- amorphous Si3N4 with 4.3 NH2 and 4.3 NH per nm², reaction [C2H2N3]* + MoCl5 → Cl* + [C2H2N3]MoCl4 at a full inhibitor layer of 1,2,4-triazole (bound by triazole + NH2* → C2H2N3* + NH3; 3.4 per nm²), less one molecule per cell,, 1.16 nm² cell, gas at 10 Pa: transition-state theory on rev-vdW-DF2//r2SCAN+rVV10 (remark: not checked against measurements; its edge-sharing tetrahedra may be unusually reactive; one patch of a glass that a learned potential made; the slab has a lower form; with estimated vibrations) common logarithm of the net per-site reaction rate in s⁻¹ at 250 °C, competition from other reactions ignored -6.0, common logarithm of the net per-site reaction rate in s⁻¹ at 400 °C, competition from other reactions ignored -4.7, common logarithm of the net per-site reaction rate in s⁻¹ at 550 °C, competition from other reactions ignored -4.0